Computed values

r²SCAN+rVV10 run on freestanding Hf₀.₅Zr₀.₅O₂ membrane with (100) faces and 6 cation layers, derived from the polar oIII polymorph (Pca2_1), c-axis polar, Hf and Zr planes alternating, 1×2 supercell, no adsorbates, 1 Ca replacing Hf plus 1 O vacancy per 51 Å² cell, dopants in the mid-film layers (remark: not checked against measurements; the doped film is only metastable; the k-mesh can miss a band edge) finished: ionization potential, face with the higher vacuum level before doping = 7.54 eV, IE at the face with the lower vacuum level in the undoped film = 7.56 eV, EA at the face with the higher vacuum level prior to doping = 3.46 eV, EA on the side with the lower vacuum level before dopant incorporation = 3.48 eV, calculated bandgap (counting any surface states) = 4.07 eV
r²SCAN+rVV10 run on hydroxyl-covered hexagonal La₂O₃(0001) bearing 10.0 OH groups per square nanometer, surface O atom (bonded to H and 2 La, and to Al of the adsorbate; 0.2 Å above the adsorbate-free surface's top heavy atom) beside the adsorbed product of the step O-AlCl2* + H2O → O-AlCl(OH)* + HCl (earlier: AlCl3 monomer binds at O-H and loses Cl as HCl), adsorbed at a surface density of 0.83 × 10¹⁴ per cm² (remark: one of several forms of this termination; the surface is metastable, as it has a lower form; the product may have lower forms) finished: d(O–H) = 0.96 Å, shortest O-La bond distance = 2.61 Å, O-La bond length (max) = 2.75 Å, O–Al bond length to the adsorbate = 1.80 Å
LAK with a full core hole on r²SCAN geometries run on a-In–Ga–Zn–O with cation ratio In:Ga:Zn = 1:3:2, O atom (neighbours Zn at 1.89 Å (which has 4 O), Zn at 1.98 Å (4 O), In at 2.04 Å (5 O)), no defects, quench #8, broadening = 1 eV, energy calibrated to expt. ZnO peak (remark: not checked against measurements; a learned potential made the glass) finished: oxygen K-edge photoabsorption cross section at peak 1 of 3 = 0.84 Mb, σ_peak (O K-edge, 2nd of 3 peaks) = 0.66 Mb, O K-edge XAS peak height (absolute cross section, 3rd of 3 peaks) = 0.76 Mb
r2SCAN run on Mo3Si (Pm-3n), free-standing 0.96 nm diameter [100] nanowire, 24 atoms per repeat, as Mo18Si6 (remark: magnetic here, unlike the bulk, perhaps spuriously) finished: maximum atomic magnetic moment = 0.43 μB, minimum local magnetic moment (negative if antiparallel to the largest) = -0.07 μB, summed site magnetic moments Σm_i per 24-atom cell = 1.82 μB